First-principles data

B interstitial solute at the Sigma 5 (210) symmetric tilt grain boundary with tilt axis [001] in CsCl-type NiAl (solute coverage of one atom per 0.73 nm²) was studied in r2SCAN meta-GGA (remark: not checked against measurements), where its minimum segregation energy over all sites, referenced to an interstitial site in bulk NiAl (negative = attractive) equals -3.28 eV.